First-principles data

Q: What does vdW-DF-cx give for the (001) facet of diamond cubic Si in Fd-3m, cubic (13.7 Å thick hydrogen-passivated film)?
A: The ionization energy is 4.97 eV.